Simulation summary

compound & space group & theory & bulk modulus K [GPa] \\
\hline
Pd3Co2In2 & C2/m & PET-OMat-S (machine-learned potential) & 130 \\